Relaxed structures from a DFT study of CH3 adsorbed on Al/Ni-terminated NiAl(110) precovered with 1.2 iPr-amd per nm²

They can include metastable forms and reference structures, such as a clean host or a free molecule. Learned potentials proposed many of the starting structures, and made any amorphous part.

A slab (Al56C17H37N4Ni56), relaxed in rev-vdW-DF2 with the first 56 atoms held:
170
Lattice="14.112 0 0 -4.704 11.6418 0 0 0 25" pbc="T T F"
Ni 0 0 6
Ni 7.056 0 6
Al 4.704 0.832 6
Al 11.76 0.832 6
Ni 2.352 1.663 6
Ni 9.408 1.663 6
Al 0 2.495 6
Al 7.056 2.495 6
Ni 4.704 3.326 6
Ni 11.76 3.326 6
Al 2.352 4.158 6
Al 9.408 4.158 6
Ni 0 4.989 6
Ni 7.056 4.989 6
Al -2.352 5.821 6
Al 4.704 5.821 6
Ni 2.352 6.652 6
Ni 9.408 6.652 6
Al 0 7.484 6
Al 7.056 7.484 6
Ni -2.352 8.316 6
Ni 4.704 8.316 6
Al 2.352 9.147 6
Al 9.408 9.147 6
Ni 0 9.979 6
Ni 7.056 9.979 6
Al -2.352 10.81 6
Al 4.704 10.81 6
Ni 3.528 0 8.037
Ni 10.584 0 8.037
Al 1.176 0.832 8.037
Al 8.232 0.832 8.037
Ni 5.88 1.663 8.037
Ni 12.936 1.663 8.037
Al 3.528 2.495 8.037
Al 10.584 2.495 8.037
Ni 1.176 3.326 8.037
Ni 8.232 3.326 8.037
Al -1.176 4.158 8.037
Al 5.88 4.158 8.037
Ni 3.528 4.989 8.037
Ni 10.584 4.989 8.037
Al 1.176 5.821 8.037
Al 8.232 5.821 8.037
Ni -1.176 6.652 8.037
Ni 5.88 6.652 8.037
Al 3.528 7.484 8.037
Al 10.584 7.484 8.037
Ni 1.176 8.316 8.037
Ni 8.232 8.316 8.037
Al -1.176 9.147 8.037
Al 5.88 9.147 8.037
Ni -3.528 9.979 8.037
Ni 3.528 9.979 8.037
Al 1.176 10.81 8.037
Al 8.232 10.81 8.037
Ni 2.363 1.674 10.03
Ni 9.414 1.669 10.008
Al 7.076 2.503 10.043
Ni 4.705 3.318 10.047
Ni 11.774 3.322 10.026
Ni 0.005 4.967 10.043
Ni 7.054 4.99 10.022
Al 11.748 5.806 10.039
Ni 2.366 6.625 10.023
Ni 9.407 6.643 10.009
Al 2.365 9.147 10.043
Al -2.362 10.8 10.047
Al 4.715 0.813 10.066
Al 11.764 0.828 10.07
Al 0.03 2.502 10.078
Al 2.358 4.15 10.051
Al 9.413 4.157 10.062
Al 4.685 5.798 10.079
Al -0.007 7.492 10.063
Al 7.055 7.486 10.073
Ni -2.336 8.316 10.072
Ni 4.73 8.313 10.067
Al 9.412 9.149 10.055
Al 4.702 10.803 10.051
Ni 2.336 11.637 10.073
Ni 9.382 11.632 10.063
Ni -0.003 9.979 10.187
Ni 7.058 9.978 10.192
Ni 10.546 0.002 11.942
Ni 5.929 1.69 11.95
Ni -1.251 6.624 11.947
Ni 1.228 8.341 11.932
Ni -1.222 11.633 11.945
Ni 12.968 1.676 11.959
Ni 8.254 3.328 11.984
Ni 10.582 4.982 11.985
Ni 5.858 6.623 11.961
Ni 8.271 8.311 11.95
Ni -3.528 9.965 11.99
Ni 3.53 9.98 11.979
Al 1.181 0.806 12.119
Al 8.26 0.836 12.146
Al 3.576 2.433 12.133
Ni 1.219 3.386 12.062
Al 5.915 4.158 12.15
Ni 3.466 4.958 12.063
Al 1.111 5.908 12.078
Al 3.516 7.484 12.14
Al 10.596 2.491 12.16
Al -1.186 4.152 12.175
Al 8.233 5.819 12.162
Al 10.551 7.478 12.154
Al 5.888 9.148 12.424
Al -1.158 9.157 12.435
Al 1.165 10.819 12.423
Al 8.219 10.792 12.443
C 2.703 3.653 13.741
H -1.4 7.124 14.047
H 13.142 1.183 14.078
H 1.642 3.601 14.081
H 3.104 4.633 14.089
H 5.641 7.163 14.113
H 6.268 1.066 14.174
H 3.24 2.886 14.333
N -0.603 8.979 14.339
N 6.347 9.062 14.343
N 0.776 10.841 14.357
N 7.685 10.95 14.354
C -1.119 7.729 14.947
C 6.031 0.397 15.034
C 12.882 0.562 14.973
C 5.885 7.812 14.992
C 0.146 9.858 15.016
C 6.961 10.045 15.02
H 0.869 6.866 15.146
H 7.892 7.005 15.109
H -3.144 8.504 15.101
H 3.821 8.475 15.145
H 3.357 11.264 15.082
H -3.885 11.485 15.09
H 10.879 1.381 15.202
H 4.018 1.128 15.402
H -0.467 5.802 15.645
C 7.368 0.168 15.744
C 0.093 0.379 15.722
C 11.852 1.415 15.718
H 12.194 2.463 15.709
C -0.1 6.841 15.669
C 6.978 7.027 15.722
C -2.432 7.924 15.71
C 4.565 7.939 15.759
C 5.017 1.204 15.857
H 5.318 2.264 15.855
H 6.64 5.987 15.861
H 11.228 6.941 15.92
H 7.825 1.142 15.985
H 0.515 1.367 15.97
H 4.168 6.933 15.972
C 0.342 9.705 16.507
C 6.766 10.168 16.514
H 0.06 7.11 16.722
H 7.238 7.422 16.715
H -2.301 8.449 16.669
H 4.665 8.472 16.716
H 1.246 9.103 16.691
H 5.856 10.759 16.707
H 2.562 11.241 16.68
H 9.391 11.458 16.661
H 11.707 1.124 16.767
H 4.94 0.894 16.909
H -0.505 9.207 16.984
H 6.625 9.194 16.981
H 0.489 10.67 16.991
H 7.608 10.666 17.001

A slab (Al56C17H37N4Ni56), relaxed in rev-vdW-DF2 with the first 56 atoms held:
170
Lattice="14.112 0 0 -4.704 11.6418 0 0 0 25" pbc="T T F"
Ni 0 0 6
Ni 7.056 0 6
Al 4.704 0.832 6
Al 11.76 0.832 6
Ni 2.352 1.663 6
Ni 9.408 1.663 6
Al 0 2.495 6
Al 7.056 2.495 6
Ni 4.704 3.326 6
Ni 11.76 3.326 6
Al 2.352 4.158 6
Al 9.408 4.158 6
Ni 0 4.989 6
Ni 7.056 4.989 6
Al -2.352 5.821 6
Al 4.704 5.821 6
Ni 2.352 6.652 6
Ni 9.408 6.652 6
Al 0 7.484 6
Al 7.056 7.484 6
Ni -2.352 8.316 6
Ni 4.704 8.316 6
Al 2.352 9.147 6
Al 9.408 9.147 6
Ni 0 9.979 6
Ni 7.056 9.979 6
Al -2.352 10.81 6
Al 4.704 10.81 6
Ni 3.528 0 8.037
Ni 10.584 0 8.037
Al 1.176 0.832 8.037
Al 8.232 0.832 8.037
Ni 5.88 1.663 8.037
Ni 12.936 1.663 8.037
Al 3.528 2.495 8.037
Al 10.584 2.495 8.037
Ni 1.176 3.326 8.037
Ni 8.232 3.326 8.037
Al -1.176 4.158 8.037
Al 5.88 4.158 8.037
Ni 3.528 4.989 8.037
Ni 10.584 4.989 8.037
Al 1.176 5.821 8.037
Al 8.232 5.821 8.037
Ni -1.176 6.652 8.037
Ni 5.88 6.652 8.037
Al 3.528 7.484 8.037
Al 10.584 7.484 8.037
Ni 1.176 8.316 8.037
Ni 8.232 8.316 8.037
Al -1.176 9.147 8.037
Al 5.88 9.147 8.037
Ni -3.528 9.979 8.037
Ni 3.528 9.979 8.037
Al 1.176 10.81 8.037
Al 8.232 10.81 8.037
Ni 2.363 1.674 10.031
Ni 9.414 1.668 10.008
Al 7.077 2.503 10.043
Ni 4.705 3.317 10.047
Ni 11.775 3.322 10.026
Ni 0.005 4.967 10.043
Ni 7.054 4.989 10.021
Al 11.748 5.805 10.038
Ni 2.365 6.625 10.022
Ni 9.407 6.643 10.009
Al 2.365 9.146 10.042
Al -2.362 10.8 10.047
Al 4.715 0.813 10.066
Al 11.764 0.827 10.07
Al 0.03 2.502 10.078
Al 2.358 4.149 10.051
Al 9.413 4.156 10.061
Al 4.684 5.797 10.079
Al -0.007 7.492 10.063
Al 7.055 7.485 10.073
Ni -2.336 8.316 10.072
Ni 4.73 8.312 10.067
Al 9.413 9.149 10.054
Al 4.702 10.802 10.051
Ni 2.337 11.637 10.073
Ni 9.382 11.632 10.064
Ni -0.002 9.979 10.186
Ni 7.059 9.977 10.191
Ni 10.546 0.001 11.942
Ni 5.929 1.69 11.949
Ni -1.251 6.624 11.946
Ni 1.228 8.341 11.932
Ni 8.273 8.311 11.949
Ni -1.222 11.632 11.945
Ni 12.969 1.677 11.959
Ni 8.254 3.327 11.984
Ni 10.583 4.981 11.984
Ni 5.857 6.62 11.96
Ni -3.526 9.964 11.99
Ni 3.531 9.979 11.978
Al 1.181 0.806 12.12
Al 8.261 0.835 12.146
Al 3.576 2.433 12.134
Ni 1.219 3.386 12.063
Al 5.916 4.157 12.149
Ni 3.466 4.957 12.063
Al 1.111 5.908 12.077
Al 3.515 7.484 12.139
Al 10.596 2.49 12.16
Al -1.185 4.152 12.175
Al 8.233 5.818 12.16
Al 10.552 7.477 12.155
Al 5.889 9.146 12.419
Al -1.158 9.157 12.433
Al 1.166 10.82 12.419
Al 8.221 10.792 12.438
C 2.703 3.654 13.741
H -1.395 7.124 14.045
H 13.117 1.189 14.073
H 1.642 3.602 14.081
H 3.104 4.634 14.089
H 5.649 7.155 14.098
H 6.262 1.072 14.168
H 3.241 2.888 14.334
N -0.599 8.979 14.336
N 6.359 9.051 14.335
N 7.684 10.946 14.349
N 0.776 10.843 14.353
C -1.112 7.728 14.945
C 6.028 0.401 15.028
C 12.864 0.565 14.968
C 5.899 7.798 14.98
C 0.15 9.859 15.013
C 6.969 10.034 15.015
H 0.878 6.868 15.135
H 7.905 6.985 15.083
H -3.136 8.503 15.105
H 3.356 11.271 15.078
H -3.895 11.513 15.09
H 10.849 1.351 15.189
H 3.839 8.468 15.152
H 4.014 1.128 15.395
H -0.455 5.8 15.636
C 7.367 0.177 15.738
C 0.077 0.403 15.719
C 11.818 1.402 15.709
H 12.142 2.455 15.702
C -0.09 6.84 15.662
C 6.993 7.006 15.7
C -2.423 7.921 15.711
H 6.654 5.966 15.833
C 4.583 7.923 15.755
C 5.012 1.205 15.852
H 5.312 2.266 15.855
H 11.237 6.938 15.92
H 7.823 1.153 15.974
H 0.487 1.398 15.959
H 4.183 6.915 15.96
C 0.351 9.703 16.502
C 6.781 10.148 16.51
H 0.073 7.106 16.715
H 7.259 7.393 16.694
H -2.29 8.443 16.671
H 4.692 8.443 16.718
H 1.258 9.103 16.681
H 5.858 10.714 16.711
H 2.563 11.255 16.677
H 9.382 11.487 16.662
H 11.672 1.108 16.757
H 4.933 0.891 16.903
H -0.493 9.202 16.98
H 6.668 9.168 16.974
H 0.497 10.667 16.989
H 7.614 10.664 16.993

A slab (Al56C17H37N4Ni56), relaxed in rev-vdW-DF2 with the first 56 atoms held:
170
Lattice="14.112 0 0 -4.704 11.6418 0 0 0 25" pbc="T T F"
Ni 0 0 6
Ni 7.056 0 6
Al 4.704 0.832 6
Al 11.76 0.832 6
Ni 2.352 1.663 6
Ni 9.408 1.663 6
Al 0 2.495 6
Al 7.056 2.495 6
Ni 4.704 3.326 6
Ni 11.76 3.326 6
Al 2.352 4.158 6
Al 9.408 4.158 6
Ni 0 4.989 6
Ni 7.056 4.989 6
Al -2.352 5.821 6
Al 4.704 5.821 6
Ni 2.352 6.652 6
Ni 9.408 6.652 6
Al 0 7.484 6
Al 7.056 7.484 6
Ni -2.352 8.316 6
Ni 4.704 8.316 6
Al 2.352 9.147 6
Al 9.408 9.147 6
Ni 0 9.979 6
Ni 7.056 9.979 6
Al -2.352 10.81 6
Al 4.704 10.81 6
Ni 3.528 0 8.037
Ni 10.584 0 8.037
Al 1.176 0.832 8.037
Al 8.232 0.832 8.037
Ni 5.88 1.663 8.037
Ni 12.936 1.663 8.037
Al 3.528 2.495 8.037
Al 10.584 2.495 8.037
Ni 1.176 3.326 8.037
Ni 8.232 3.326 8.037
Al -1.176 4.158 8.037
Al 5.88 4.158 8.037
Ni 3.528 4.989 8.037
Ni 10.584 4.989 8.037
Al 1.176 5.821 8.037
Al 8.232 5.821 8.037
Ni -1.176 6.652 8.037
Ni 5.88 6.652 8.037
Al 3.528 7.484 8.037
Al 10.584 7.484 8.037
Ni 1.176 8.316 8.037
Ni 8.232 8.316 8.037
Al -1.176 9.147 8.037
Al 5.88 9.147 8.037
Ni -3.528 9.979 8.037
Ni 3.528 9.979 8.037
Al 1.176 10.81 8.037
Al 8.232 10.81 8.037
Ni -0.001 5.001 10.012
Ni 7.039 5.013 10.037
Al -2.339 5.83 10.044
Ni 2.357 6.645 10.023
Ni 9.418 6.664 10.021
Ni -2.357 8.312 10.03
Ni 4.707 8.296 10.049
Al 2.338 9.137 10.042
Al 9.406 9.149 10.033
Ni 0.001 9.969 10.01
Ni 7.065 9.968 10.002
Ni 0.024 0.012 10.077
Ni 7.082 0 10.078
Al 4.71 0.833 10.055
Al 11.765 0.835 10.051
Al -0.005 2.494 10.054
Al 7.045 2.491 10.051
Ni 4.673 3.32 10.062
Ni 11.738 3.321 10.074
Al 2.344 4.15 10.051
Al 9.407 4.157 10.072
Al 4.724 5.832 10.084
Al 0.002 7.484 10.064
Al 7.046 7.477 10.091
Al -2.35 10.814 10.069
Al 4.704 10.815 10.066
Ni 2.356 1.663 10.191
Ni 9.401 1.671 10.196
Ni 10.624 0.003 11.941
Ni 1.149 3.339 11.943
Ni 8.173 3.343 11.948
Ni 3.511 4.973 11.938
Ni 3.493 9.935 11.949
Ni -3.562 9.952 11.95
Ni -1.138 11.632 11.949
Ni 5.874 1.65 11.989
Ni 12.937 1.668 11.982
Ni 10.64 5.026 11.952
Ni -1.173 6.658 11.985
Ni 1.168 8.309 11.989
Ni 8.276 8.34 11.961
Al 5.873 4.136 12.12
Al 8.268 5.824 12.114
Al 3.501 7.471 12.139
Al 5.885 9.177 12.111
Al -1.147 4.161 12.154
Al 1.172 5.821 12.178
Ni 5.89 6.673 12.183
Al 10.594 7.487 12.194
Al -1.18 9.147 12.16
Al 1.158 10.799 12.151
Al 8.211 10.814 12.152
Al 1.185 0.84 12.418
Al 8.237 0.842 12.419
Al 10.57 2.499 12.404
Al 3.514 2.474 12.459
H 10.797 4.493 14.079
H -3.79 10.483 14.08
H 3.33 10.45 14.058
H 3.896 4.419 14.162
C 5.913 6.745 14.209
N 1.64 0.73 14.331
N 8.771 0.692 14.327
N 10.083 2.597 14.312
N 3.019 2.589 14.379
H 6.379 5.83 14.604
H 4.895 6.81 14.622
H 6.497 7.602 14.575
C 9.478 1.61 14.993
C 2.267 1.695 15.026
C 3.583 3.795 15.034
C 10.535 3.853 14.959
H 8.525 4.652 15.028
C -3.545 11.121 14.966
C 3.585 11.077 14.95
H 6.241 0.153 15.079
H 13.224 0.189 15.134
H 5.6 2.99 15.138
H -1.546 10.293 15.086
H 12.583 3.161 15.175
H 1.637 4.745 15.243
H 5.592 10.266 15.16
C 9.428 4.644 15.659
H 4.288 9.191 15.71
C 4.628 10.238 15.693
C -2.464 10.317 15.694
C 2.262 11.246 15.701
C 9.243 11.248 15.727
C 4.874 3.488 15.802
C 11.84 3.736 15.752
C 2.594 4.69 15.787
H 3.008 5.709 15.834
H 9.758 5.686 15.791
H -2.812 9.279 15.819
H -1.86 4.744 15.924
H 8.818 10.243 15.887
H 1.839 10.254 15.926
H 5.322 4.425 16.166
C 9.662 1.504 16.488
C 2.04 1.806 16.516
H 7.075 0.149 16.652
H 14.053 0.088 16.709
H 10.595 0.956 16.695
H 1.133 2.407 16.688
H 4.71 2.831 16.669
H 11.714 3.25 16.73
H 9.148 4.259 16.65
H 4.791 10.548 16.734
H -2.205 10.7 16.691
H 2.396 4.369 16.818
H 1.873 0.829 16.969
H 8.837 0.973 16.969
H 2.873 2.287 17.032
H 9.753 2.487 16.95

A slab (Al56C17H37N4Ni56), relaxed in rev-vdW-DF2 with the first 56 atoms held:
170
Lattice="14.112 0 0 -4.704 11.6418 0 0 0 25" pbc="T T F"
Ni 0 0 6
Ni 7.056 0 6
Al 4.704 0.832 6
Al 11.76 0.832 6
Ni 2.352 1.663 6
Ni 9.408 1.663 6
Al 0 2.495 6
Al 7.056 2.495 6
Ni 4.704 3.326 6
Ni 11.76 3.326 6
Al 2.352 4.158 6
Al 9.408 4.158 6
Ni 0 4.989 6
Ni 7.056 4.989 6
Al -2.352 5.821 6
Al 4.704 5.821 6
Ni 2.352 6.652 6
Ni 9.408 6.652 6
Al 0 7.484 6
Al 7.056 7.484 6
Ni -2.352 8.316 6
Ni 4.704 8.316 6
Al 2.352 9.147 6
Al 9.408 9.147 6
Ni 0 9.979 6
Ni 7.056 9.979 6
Al -2.352 10.81 6
Al 4.704 10.81 6
Ni 3.528 0 8.037
Ni 10.584 0 8.037
Al 1.176 0.832 8.037
Al 8.232 0.832 8.037
Ni 5.88 1.663 8.037
Ni 12.936 1.663 8.037
Al 3.528 2.495 8.037
Al 10.584 2.495 8.037
Ni 1.176 3.326 8.037
Ni 8.232 3.326 8.037
Al -1.176 4.158 8.037
Al 5.88 4.158 8.037
Ni 3.528 4.989 8.037
Ni 10.584 4.989 8.037
Al 1.176 5.821 8.037
Al 8.232 5.821 8.037
Ni -1.176 6.652 8.037
Ni 5.88 6.652 8.037
Al 3.528 7.484 8.037
Al 10.584 7.484 8.037
Ni 1.176 8.316 8.037
Ni 8.232 8.316 8.037
Al -1.176 9.147 8.037
Al 5.88 9.147 8.037
Ni -3.528 9.979 8.037
Ni 3.528 9.979 8.037
Al 1.176 10.81 8.037
Al 8.232 10.81 8.037
Ni 7.05 0.015 10.009
Ni 14.102 0.006 9.994
Al 4.707 0.85 10.044
Al 11.752 0.827 10.019
Ni 9.407 1.67 10.025
Ni 4.689 3.333 10.026
Al 9.398 4.15 10.048
Ni 7.056 4.979 10.008
Ni 2.39 6.673 10.041
Al 0.013 7.503 10.039
Al 7.057 7.484 10.048
Al 9.397 9.143 10.049
Ni 2.342 1.694 10.059
Al 0 2.508 10.084
Al 7.049 2.498 10.061
Ni 11.774 3.326 10.072
Al 2.319 4.156 10.083
Ni -0.021 4.986 10.051
Al 4.707 5.827 10.064
Al 11.753 5.832 10.069
Ni 9.426 6.657 10.07
Al 2.347 9.154 10.052
Ni -0.023 9.983 10.072
Ni 7.028 9.968 10.073
Al -2.35 10.819 10.062
Al 4.698 10.809 10.07
Ni -2.352 8.325 10.166
Ni 4.702 8.319 10.19
Ni 10.614 0.03 11.949
Ni 12.877 1.586 11.931
Ni 5.915 6.649 11.944
Ni -1.134 6.678 11.922
Ni -3.562 9.969 11.928
Ni 3.485 9.991 11.95
Ni 3.569 0.037 11.951
Ni 5.879 1.676 11.985
Ni 8.22 3.324 11.982
Ni 3.512 4.995 11.952
Ni 10.556 4.966 11.956
Ni 8.225 8.304 11.975
Ni 1.174 8.352 11.987
Al 1.175 0.78 12.105
Ni 1.146 3.309 12.101
Al 8.209 5.812 12.139
Al 1.194 5.889 12.074
Al 8.231 0.837 12.156
Al 3.537 2.51 12.174
Al 10.558 2.497 12.177
Al -1.193 4.201 12.241
Al 5.874 4.163 12.163
Al 1.195 10.831 12.152
Al 8.253 10.789 12.153
Al 3.54 7.511 12.447
Al 10.599 7.48 12.421
Al -1.199 9.14 12.443
Al 5.871 9.147 12.419
H 0.945 3.228 14.041
C -0.105 3.622 13.96
H 3.326 5.484 14.096
H -0.894 11.13 14.068
H 6.063 11.171 14.079
H 9.977 5.689 14.188
N -1.741 9.295 14.349
N 5.394 9.261 14.331
H -0.733 2.856 14.441
N 4.073 7.364 14.358
N 10.928 7.478 14.365
H -0.114 4.545 14.56
C 3.59 6.11 14.985
C 10.263 6.339 15.045
C 4.789 8.279 15.018
C -2.519 8.437 15.023
C -1.184 10.525 14.965
C 5.825 10.531 14.965
H 1.533 6.8 15.107
H 8.31 7.293 15.058
H 0.821 9.695 15.091
H 3.795 11.286 15.059
H 5.598 5.299 15.191
H 7.901 9.916 15.152
H -3.143 11.447 15.188
H -1.937 5.377 15.421
H 2.932 0.824 15.679
H 4.296 4.221 15.737
C 4.635 5.27 15.725
C 2.275 6.293 15.747
C 8.943 6.698 15.736
C 0.129 10.285 15.714
C 7.14 10.449 15.745
C 4.709 11.301 15.675
C -2.169 11.438 15.701
H 9.722 0.71 15.794
H 10.756 4.419 15.898
C 11.179 5.436 15.881
H 0.609 11.252 15.935
H 7.513 11.469 15.935
H 1.872 5.308 16.03
H 8.399 5.771 15.982
C 4.989 8.174 16.512
C -2.698 8.589 16.516
H 2.386 6.888 16.666
H 9.085 7.265 16.668
H 5.918 7.614 16.708
H -3.575 9.225 16.715
H -0.008 9.75 16.666
H 7.043 9.939 16.714
H 4.455 10.918 16.674
H 4.798 5.576 16.766
H -2.327 11.168 16.754
H 11.297 5.753 16.927
H -2.875 7.625 16.994
H 4.164 7.656 17.006
H -1.827 9.049 16.987
H 5.1 9.157 16.97
